* Ag4PtY5 in P4/mmm, tetragonal: r²SCAN principal component of the electric field gradient at the platinum site -3.69 ×10²¹ V/m², η of the EFG at Pt 0.00
* SbAsTe3 in C2/m, monoclinic, conduction electrons: HSE06 with spin–orbit coupling maximum S²σ/τ at room temperature for abs(S) ≥ 100 μV/K 12 ×10¹⁰ W/(m K² s)
* Ta2RhAu in P4mm, 197Au Mössbauer spectrum: r²SCAN Au quadrupole splitting -1.17 mm/s, principal component of the electric field gradient at the gold site -11.0 ×10²¹ V/m², η of the EFG at Au 0.00
* Co12ScB6 in R-3m, rhombohedral: r2SCAN with spin–orbit coupling orbital moment μ_L of Sc for spins parallel to the a axis -0.008 μB
* ZnBa2O3 in C2/c, monoclinic, missing Zn atom: HSE06 transition level ε(+2/+1) measured from the VBM 0.74 eV, transition level ε(+2/+1) measured down from the CBM 3.67 eV
* Ba3Ga2Sb4 in C2/m, electrons: HSE06 with spin–orbit coupling S (900 K, doping 1e+18 cm⁻³) 0 uV/K, S (900 K, doping 1e+19 cm⁻³) -1 uV/K, S (900 K, doping 1e+20 cm⁻³) -8 uV/K
* Co6CaP4 in P-6m2, hexagonal: r2SCAN with spin–orbit coupling magnetocrystalline anisotropy energy per unit volume 0.053 MJ/m³, MCA energy 0.0071 meV per magnetic atom
* AuPt2Pd3 in P4/mmm, tetragonal: r²SCAN Curie temperature (Tc) 192 K
* MnZnTeSe in R3m, rhombohedral: r2SCAN+rVV10 one-dimensional r.m.s. amplitude of vibration of zinc atoms at 298 K 0.131 angstrom, one-dimensional r.m.s. amplitude of vibration of manganese atoms at 298 K 0.130 angstrom, one-dimensional r.m.s. amplitude of vibration of tellurium atoms at 298 K 0.116 angstrom, one-dimensional r.m.s. amplitude of vibration of selenium atoms at 298 K 0.121 angstrom
* Au2Ag3Ba in P6/mmm, hexagonal, 197Au Mössbauer spectrum: r²SCAN Au quadrupole splitting -2.53 mm/s, principal component of the electric field gradient at the gold site -23.9 ×10²¹ V/m², η of the EFG at Au 0.00
* fcc Co (110) on a Bi12SiO20 (110) substrate: r2SCAN+rVV10 with HSE06 band edges (remark: this method failed a lab check: a barrier's change between two metals on one substrate) E_c − E_F at the interface 1.16 eV
* OsLi5O6 in C2/m, monoclinic: r²SCAN principal component of the electric field gradient at the osmium site 12.2 ×10²¹ V/m², η of the EFG at Os 0.01, Os quadrupolar coupling constant C_Q (absolute value) 253 MHz, highest Os NQR frequency 126 MHz
* SrMg5Sb4 in P-3m1: r2SCAN with spin–orbit coupling (remark: The undoped crystal's own electrons and holes change the coefficient by 10 μV/K or more up to 10¹⁸ per cm³ at 600 K and up to 10¹⁹ at 900 K, and the second set's often at heavier doping and lower temperature too. Those values hang on the gap, and on giving electrons and holes the same relaxation time. r2SCAN usually makes a gap too narrow. HSE06 gives these bands a gap of 0.71 eV) undoped thermopower at room temperature with ∇T along a -734 uV/K, Seebeck coefficient along c at zero doping and T = 300 K 897 uV/K
* CdAg2SiTe2Se2 in C2, monoclinic: r2SCAN+rVV10 Ag rms displacement from equilibrium along a, ⟨u_a²⟩^(1/2), at 298 K 0.208 angstrom, square root of the b-axis mean-square displacement of Ag at 298 K 0.222 angstrom, root mean square atomic displacement (Ag, ∥ c, 298 K) 0.207 angstrom, Cd rms displacement from equilibrium along a, ⟨u_a²⟩^(1/2), at 298 K 0.177 angstrom, square root of the b-axis mean-square displacement of Cd at 298 K 0.154 angstrom, root mean square atomic displacement (Cd, ∥ c, 298 K) 0.155 angstrom
* Co2MnY2 in Immm, orthorhombic: r²SCAN average spin moment per Mn atom including induced moments 3.5 μB, average spin moment per Co atom including induced moments 0.69 μB
* Ag4IrY5 in P4/mmm, tetragonal, 193Ir Mössbauer spectrum: r²SCAN Ir quadrupole splitting -0.22 mm/s
* AlO1.09N0.27/Si3Ge heterojunction: r²SCAN (remark: a learned potential made the glass; this method failed its lab check) volumetric mass density of the gate dielectric 2.942 g cm⁻³, relative permittivity of the insulating film at optical frequencies 2.980
* CrN in Pmmn, orthorhombic: r2SCAN with spin–orbit coupling magnetocrystalline anisotropy energy per unit volume 0.48 MJ/m³, MCA energy 0.068 meV per magnetic atom
* ZnCo2Ti in P4/mmm, tetragonal: r²SCAN Weiss temperature -206 K
* Cr2Mg2O7 in C2/m, monoclinic: r2SCAN+U shifted to the HSE06 gap index of refraction n for 589 nm light 1.52
* Bi2SiO5 in C2/c, holes: HSE06 with spin–orbit coupling S (300 K, doping 1e+21 cm⁻³) 171 uV/K
* Os2GdCP in Cmcm, orthorhombic: r²SCAN principal component of the electric field gradient at the osmium site -7.93 ×10²¹ V/m², η of the EFG at Os 0.38
* Sn2IrTi8 in Immm, orthorhombic, 193Ir Mössbauer spectrum: r²SCAN Ir quadrupole splitting 4.07 mm/s, principal component of the electric field gradient at the iridium site 26.3 ×10²¹ V/m², η of the EFG at Ir 0.11
* Ag2GeTeS2 in Imm2, orthorhombic, F substitutional on Te: HSE06 transition level ε(+1/0) measured from the VBM 0.47 eV, transition level ε(+1/0) measured down from the CBM 0.52 eV, transition level ε(0/−1) measured from the VBM 0.60 eV, transition level ε(0/−1) measured down from the CBM 0.38 eV
* Ga2P3O9F3 in P6_3/m, hexagonal, T = 300 K: r²SCAN c-axis lattice thermal conductivity of a single 100 nm grain 2.6 W m-1 K-1
* SrV2O6 (101)/PdSe (110) heterointerface: r2SCAN+rVV10 with HSE06 band edges (remark: this method missed its lab check) valence band step from the substrate to the film -0.80 eV, conduction band step from the substrate to the film 2.51 eV
* Ce4TlS8 in C2/m, monoclinic: HSE06 calculated band gap 1.17 eV
* PdP2 in C2/c, monoclinic: HSE06 with spin–orbit coupling n_i at 900 K 3.5e+17 cm^-3
* GaCoBa in P4/nmm, tetragonal: r2SCAN with spin–orbit coupling Ba orbital moment for magnetization along the c axis -0.002 μB, orbital moment μ_L of Ba for spins parallel to the a axis -0.004 μB
* MnTiB3 in Cmcm, orthorhombic: r2SCAN with spin–orbit coupling Mn orbital moment for magnetization along the c axis 0.015 μB, orbital moment μ_L of Mn for spins parallel to the a axis 0.017 μB
* NiHgNa2F6 in P2_1/c, monoclinic: r2SCAN+U principal component of the electric field gradient at the mercury site -11.7 ×10²¹ V/m², η of the EFG at Hg 0.82
* Pt2RhMg4 in R-3m, rhombohedral: r²SCAN principal component of the electric field gradient at the platinum site 7.41 ×10²¹ V/m², η of the EFG at Pt 0.00